When the neutral O interstitial in ZnCrSF5 (P1, No. 1) (32-atom cell, from the pure elements) is calculated with r²SCAN+rVV10 (remark: doubtful: it includes the strain energy of another functional's geometry), the ΔEf is -2.17 eV.
We ran r2SCAN on a neutral Cu-on-Al antisite defect in AlCuZr (P-6m2, No. 187) (36-atom cell, from the pure elements) and found that its ΔEf is 1.37 eV.
We ran PBEsol on a neutral O vacancy (next to 1 Rh and 2 Ta) in TaRhO4 (P2/c, No. 13) (48-atom cell, from the pure elements) and found that its ΔEf is 4.68 eV.
We ran HSE06 on a neutral Ga-on-Zr antisite defect (6-fold site) in GaZr4C3 (P63/mmc, No. 194) (48-atom cell, from the pure elements) (remark: doubtful: it includes the strain energy of another functional's geometry) and found that its ΔEf is 5.62 eV.
We ran PET-MAD-S 1.6 (machine-learned potential) on a neutral Sr vacancy in AgRh3Sr2Sb4 (P-4m2, No. 115) (30-atom cell, from the pure elements) and found that its ΔEf is 3.54 eV.
When a neutral Sc-on-Ga antisite defect (site 1 of 4) in AlGa4ScN6 (P3m1, No. 156) (36-atom cell, from the pure elements) is calculated with SCAN+rVV10 (remark: doubtful: it includes the strain energy of another functional's geometry), the ΔEf is -2.26 eV.
When a neutral Zr vacancy (site 1 of 3) in NbZr3HfN5 (R3m, No. 160) (30-atom cell, from the pure elements) is calculated with PBEsol, the ΔEf is 2.90 eV.
We ran SevenNet-0 (machine-learned potential) on a neutral Pt-on-Mn antisite defect in Pt2MnTa (P4/mmm, No. 123) (32-atom cell, from the pure elements) (remark: doubtful: it relaxed to a cell whose proportions differ from the given one's by over 8%) and found that its ΔEf is -0.76 eV.
We ran SevenNet-0 (machine-learned potential) on a neutral Ag-on-Al antisite defect in AlZnAg2Sc4 (R-3m, No. 166) (32-atom cell, from the pure elements) and found that its ΔEf is 0.39 eV.
When a neutral Sn-on-Ni antisite defect in SnNi2Y5 (Fmmm, No. 69) (32-atom cell, from the pure elements) is calculated with HSE06 (remark: doubtful: it includes the strain energy of another functional's geometry), the ΔEf is -1.09 eV.
We ran PBEsol on a neutral Pd vacancy (next to 4 Hf and 8 Pd) in Pd6FeHf (P4/mmm, No. 123) (32-atom cell, from the pure elements) and found that its ΔEf is 2.05 eV.
When a neutral Rb vacancy (14-fold site) in Rb3As2 (C2/c, No. 15) (30-atom cell, As-rich) is calculated with PBEsol, the ΔEf is 0.34 eV.